Simulation summary

cesium lutetium telluride (CsLuTe2) in P6_3/mmc, (11-20) slab, film thickness 8.8 Å
functional: PET-OMat-S (machine-learned potential)
surface energy: 0.28 J/m²

intermetallic PtCu6 in R-3m, (10-11) slab, film thickness 10.4 Å
functional: MEAM (force field)
surface energy: 1.23 J/m²

intermetallic NiAu2 in C2/m, (001) slab, film thickness 6.7 Å
functional: r²SCAN
remark: doubtful: it includes the strain energy of another functional's geometry
surface energy: 1.02 J/m²

mercury phosphide (HgP2) in P4_32_12, (001) slab, film thickness 19.6 Å
functional: PBEsol
surface energy: 0.40 J/m²

Au5Ag4 in I4/mmm, (100) surface, 17.3 Å film
functional: r²SCAN
surface energy: 1.14 J/m²

Ti2CuAl3 in P63/mmc, (10-10) surface, 13.3 Å film
functional: r²SCAN
surface energy: 1.83 J/m²

TiNbWAl in P4mm, (110) surface, 11.5 Å film
functional: HSE06
remark: doubtful: it includes the strain energy of another functional's geometry
surface energy: 2.52 J/m²

InGa2BAs4 in Cm, (010) surface, 9.8 Å film
functional: r²SCAN
surface energy: 0.49 J/m²

Tl2PdClBr3 in Amm2, (010) slab, film thickness 20.2 Å
functional: HSE06
surface energy: 0.14 J/m²

Pb5SSe2Te2 in Imm2, (100) slab, film thickness 8.8 Å
functional: MACE-MPA-0 (machine-learned potential)
surface energy: 0.19 J/m²

Zr8N2O3 in C2/m, (110) slab, film thickness 11.0 Å
functional: r²SCAN
surface energy: 2.06 J/m²

indium aluminum oxide (In3AlO6) in P-6m2, (11-20) slab, film thickness 6.8 Å
functional: LDA
remark: doubtful: it includes the strain energy of another functional's geometry
surface energy: 1.35 J/m²

intermetallic Ta3Al2 in P4/mbm, (100) slab, film thickness 17.3 Å
functional: PBEsol
surface energy: 2.85 J/m²

intermetallic Y2ZnSn in P2_1/m, (010) slab, film thickness 8.4 Å
functional: LDA
remark: doubtful: it includes the strain energy of another functional's geometry
surface energy: 1.23 J/m²

orthorhombic CaZrO3 in Pnma, (001) surface, 11.1 Å film
functional: LDA
remark: doubtful: it includes the strain energy of another functional's geometry
surface energy: 1.44 J/m²

SrO (strontium oxide) in P6_3/mmc, (10-11) slab, film thickness 6.0 Å
functional: PET-OMAD-S (machine-learned potential)
surface energy: 1.01 J/m²

silver cadmium gallium telluride (AgCdGaTe3) in Cm, (010) slab, film thickness 8.9 Å
functional: HISS+SOC
remark: doubtful: it includes the strain energy of another functional's geometry
surface energy: 0.23 J/m²

intermetallic CaScCu2Ga2 in P-3m1, (11-20) slab, film thickness 4.3 Å
functional: PBEsol
surface energy: 1.43 J/m²

intermetallic ScNi3Ga2 in P6_3/mmc, (10-10) slab, film thickness 7.0 Å
functional: r²SCAN
surface energy: 2.03 J/m²

hafnium tungsten titanium oxide (HfW2TiO8) in Immm, (001) slab, film thickness 6.9 Å
functional: PBEsol
surface energy: 0.96 J/m²

lanthanum zirconium palladium antimonide (LaZrPd2Sb2) in P-3m1, (11-20) slab, film thickness 9.1 Å
functional: optB86b-vdW
remark: doubtful: it includes the strain energy of another functional's geometry
surface energy: 1.30 J/m²

La4SSe5 in Immm, (100) slab, film thickness 8.6 Å
functional: PET-OMat-S (machine-learned potential)
surface energy: 0.63 J/m²

NbV2Ga2 in C2/m, (001) surface, 4.8 Å film
functional: PET-OMat-S (machine-learned potential)
surface energy: 2.21 J/m²

yttrium iron palladium silicide (YFePdSi2) in I-4m2, (100) slab, film thickness 5.9 Å
functional: HSE06
remark: doubtful: it includes the strain energy of another functional's geometry
surface energy: 1.36 J/m²